Cd(OH)2 (space group Cm) by r2SCAN shifted to the HSE06 gap -> RI (589 nm, ⊥ bc plane) 1.76, refractive index n along [010] at λ = 589 nm 1.77, index of refraction along c at a wavelength of 589 nm 1.78 [measured: Cd(OH)2 (P-3m1): refractive index = 1.802 (at 589 nm, in the basal plane), refractive index = 1.7 (at 589 nm, along c)]
MgCr2V2S8 (space group Imm2, orthorhombic) by r2SCAN -> 3d orbital population per Cr atom (occupied states) 4.7, occupied Cr 3d band centre relative to the VBM -2.38 eV, 3d orbital population per V atom (occupied states) 3.6, occupied V 3d band centre relative to the VBM -2.58 eV, 3p orbital population per S atom (occupied states) 4.7, occupied S 3p band centre relative to the VBM -3.10 eV
Ta5Ru4Rh (space group P4/mmm, tetragonal) by r2SCAN -> CIELAB lightness L* 78, CIE a* -1, yellowness (b*) -1, metric chroma C*_ab 1
C12H6Br4 (space group C2/c, monoclinic) by r2SCAN+rVV10 -> linear pressure coefficient of E_g -241 meV/GPa, calculated dE_g/d ln V 2.54 eV, calculated direct-gap volume deformation potential a_V 2.52 eV, bulk modulus under hydrostatic loading 10.5 GPa
zinc orthotellurate (space group C2/c, monoclinic) by r2SCAN -> Pugh's ratio B/G 2.50, P-wave velocity V_P 5.84 km s⁻¹, transverse sound velocity 2.98 km s⁻¹, average elastic wave velocity v_m 3.34 km s⁻¹, Debye temperature 443 K, minimal lattice thermal conductivity (k_min) 1.3 W/m·K
PbMn(PO4)2 (space group C2/m, monoclinic) by r2SCAN+U -> bulk modulus 84 GPa
C10H18AuClCuN4O4 (space group C222_1, orthorhombic) by r2SCAN+rVV10 shifted to the HSE06 gap -> direct absorption edge (α = 1 μm⁻¹) 3.96 eV, calculated E_onset − E_g 0.00 eV, direct absorption edge (α = 10 μm⁻¹) 5.54 eV, α at 589 nm (direct transitions only) 0.00 per μm, maximum theoretical PV efficiency for a 0.5-micrometer-thick absorber (direct absorption only) 0.0 %
tungsten dinitride (space group Fd-3m, cubic) by r2SCAN shifted to the HSE06 gap -> static refractive index n(0) 2.77, electronic contribution to the dielectric constant 7.68, refractive index at 589 nm 3.49, direct absorption edge (α = 1 μm⁻¹) 1.41 eV, calculated E_onset − E_g 0.01 eV, direct absorption edge (α = 10 μm⁻¹) 1.83 eV
Cu2MnCl5 (space group Cm) by r2SCAN+U+rVV10 -> magnitude of the Mn quadrupole coupling constant 18.2 MHz, highest zero-field quadrupole resonance frequency of the Mn nuclei 5.39 MHz
Na3Al2As3 (space group Cmcm, orthorhombic) by r2SCAN -> electron effective mass along c 0.35 m0, effective mass of electrons along the crystallographic b axis 0.65 m0, electron mass parallel to the a-axis 0.66 m0
InCr2S4 (space group Fd-3m) by r2SCAN -> CIELAB lightness L* 56, CIE a* -3, yellowness (b*) -5, metric chroma C*_ab 6
CaYTeSe (space group R3m, rhombohedral) by r2SCAN+rVV10 -> average Ca Bader charge 1.41 e, average Y Bader charge 1.72 e, average Te Bader charge -1.50 e, average Se Bader charge -1.63 e
MgZr2Pd3 (space group P-3m1, trigonal) by r2SCAN -> intraband plasma frequency 3.62 eV, square root of the mean-square Fermi velocity 3.52 ×10⁵ m/s, ρ_0λ product 14.3 ×10⁻¹⁶ Ω m², lowest Drude plasma frequency 3.55 eV, maximum plasma frequency 3.77 eV, ρλ along the most favorable axis 13.5 ×10⁻¹⁶ Ω m²
LaNi2Ga (space group R-3m) by r2SCAN -> ρλ along the worst axis 16.2 ×10⁻¹⁶ Ω m²
Ti2SiSb3 (space group P-4m2, tetragonal) by r2SCAN -> ρλ along the worst axis 101 ×10⁻¹⁶ Ω m²
MgZr2Pd2Zn2 (space group C2/m, monoclinic) by r2SCAN -> intraband plasma frequency 3.51 eV, square root of the mean-square Fermi velocity 3.75 ×10⁵ m/s, ρ_0λ product 17.1 ×10⁻¹⁶ Ω m², lowest Drude plasma frequency 3.14 eV, maximum plasma frequency 3.69 eV, ρλ along the most favorable axis 15.8 ×10⁻¹⁶ Ω m²